DFT results

According to HSE06, C10H9Cl2NO3 [P-1, no. 2] has a calculated band gap of 4.81 eV.

At the HSE06 level, LiScTeSe [P3m1, no. 156] shows a calculated band gap of 1.82 eV.

At the HSE06 level, Ba2CdUS5 [Cmc21, no. 36] shows a calculated band gap of 2.15 eV.

At the HSE06 level, Cs2CaMgSb2 [P-4m2, no. 115] shows a calculated band gap of 1.81 eV.

According to HSE06, Na2NpHfS4 [P2/m, no. 10] has a calculated band gap of 0.00 eV.

At the HSE06 level, USiO4 [I41/amd, no. 141] shows a calculated band gap of 3.15 eV.

At the HSE06 level, Tl2BrCl [P4/mmm, no. 123] shows a calculated band gap of 2.70 eV.

According to HSE06, tetragonal As2O5 has a calculated band gap of 3.69 eV.

According to HSE06, C14H15ClN2O [P-1, no. 2] has a calculated band gap of 2.86 eV.

According to HSE06, Li3PuAs2 [P-3m1, no. 164] has a calculated band gap of 0.00 eV.

According to HSE06, SrTeSe3 [Pnma, no. 62] has a calculated band gap of 0.35 eV.

According to HSE06, EuGa2Se4 [Cccm, no. 66] has a calculated band gap of 1.89 eV.